Computed values

* trigonal ordered Sn₀.₁₂₅Si₀.₈₇₅ (#156): r2SCAN meta-GGA lattice parameter along the a axis 3.930 Å, c 12.99 Å, density ρ 3.014 g cm⁻³, mean distance to the closest neighbouring atom 2.383 Å, shortest Si–X distance (X in the first shell) 2.354 Å, longest Si–neighbour distance in the first coordination sphere 2.587 Å
* MnFe3 (Cmmm): DFT (PBEsol) (remark: doubtful) lattice parameter along the a axis 4.830 Å, lattice constant b 6.835 Å, c 2.415 Å, density ρ 9.265 g cm⁻³, mean distance to the closest neighbouring atom 2.415 Å, shortest Fe–X distance (X any atom) 2.415 Å
* monoclinic Ni₂PdRuGe₄ (#6): DFT (PBEsol) lattice parameter along the a axis 5.678 Å, lattice constant b 3.221 Å, c 6.210 Å, density ρ 8.997 g cm⁻³, mean distance to the closest neighbouring atom 2.399 Å, interaxial angle β in the conventional cell 90.20 degrees
* LiPb2O6I (Fm-3m), -1.5% biaxial strain in the (111) plane: DFT (PBE) lattice parameter along the a axis 8.031 Å, density ρ 8.266 g cm⁻³, mean distance to the closest neighbouring atom 2.104 Å, shortest O–X distance (X in the first shell) 1.899 Å, longest O–neighbour distance in the first coordination sphere 2.116 Å, strain along the (111) plane normal 1.119 %